Simulation summary

NaAgF6 (sodium silver fluoride) (R-3), uniaxial [1-100] strain of +2%, laterally clamped / GGA-PBEsol / min. optical phonon freq. at Γ (imag. as negative) 71.84 cm-1 / average high-frequency dielectric constant 2.689 / orientationally averaged refractive index in the long-wavelength limit 1.640
Al4As3Bi (P-43m) / GGA-PBEsol / min. optical phonon freq. at Γ (imag. as negative) 63.76 cm-1
AlNbO4 (P2/c), -1% biaxial strain in the (100) plane / GGA-PBEsol / min. optical phonon freq. at Γ (imag. as negative) 154.1 cm-1 / average high-frequency dielectric constant 5.064 / orientationally averaged refractive index in the long-wavelength limit 2.250
intermetallic Ti5Nb3 (P4/mmm) / PET-OMAD-S (machine-learned potential) / min. optical phonon freq. at Γ (imag. as negative) 43.49 cm-1
Sr2NiCuSb2 (P-6m2), -2.4% biaxial strain in the (0001) plane / MACE-MPA-0 (machine-learned potential) / min. optical phonon freq. at Γ (imag. as negative) 61.61 cm-1
Sn3S2Se4 (P3m1), under uniaxial strain of +0.5% in the [0001] direction / HSE06+D3(BJ) / min. optical phonon freq. at Γ (imag. as negative) 24.12 cm-1
Ca2LaFeO6 (calcium lanthanum iron oxide) (Fm-3m) / HSE06 hybrid DFT (remark: not the ground state; doubtful: two programs disagree under PBEsol) / min. optical phonon freq. at Γ (imag. as negative) -222.7 cm-1
3C-SiC (F-43m), (111) in-plane biaxial strain of -0.5% / GGA-PBEsol / min. optical phonon freq. at Γ (imag. as negative) 793.0 cm-1
PbSiC (Imm2) / HSE06 hybrid DFT / min. optical phonon freq. at Γ (imag. as negative) 56.76 cm-1
Mg2Zn3SSe4 (R3m), (10-10) in-plane biaxial strain of +1.6% / r2SCAN meta-GGA / min. optical phonon freq. at Γ (imag. as negative) 37.17 cm-1
B3N2P (I-4m2), under 3 GPa pressure / r2SCAN meta-GGA / min. optical phonon freq. at Γ (imag. as negative) 368.5 cm-1
intermetallic TaRuBi (F-43m) / PET-MAD-S 1.6+D3(BJ) (machine-learned potential) / min. optical phonon freq. at Γ (imag. as negative) 147.3 cm-1
Lu2Si2S7 (C2/m) / GGA-PBEsol / min. optical phonon freq. at Γ (imag. as negative) -158.7 cm-1 / average high-frequency dielectric constant 6.455 / orientationally averaged refractive index in the long-wavelength limit 2.541
polar orthorhombic HfO2 (Pca2_1) / GGA-PBEsol / min. optical phonon freq. at Γ (imag. as negative) 120.0 cm-1 / lattice thermal conductivity (κxx + κyy + κzz)/3 at 300 K 11.48 W m-1 K-1 / orientation-averaged phonon thermal conductivity at 300 K for isotopically pure material 11.52 W m-1 K-1; vs expt.: HfO2 (phase not stated): thermal conductivity = 1.14 W/(m K) (298 to 698 K)
intermetallic Nb5VMo2 (C2), under uniaxial strain of -1.5% in the [100] direction / r2SCAN meta-GGA / min. optical phonon freq. at Γ (imag. as negative) 151.2 cm-1
YFe2P2 (yttrium iron phosphide) (I4/mmm), cell parameters taken from YRu2P2 / PET-OMat-S (machine-learned potential) / min. optical phonon freq. at Γ (imag. as negative) 110.5 cm-1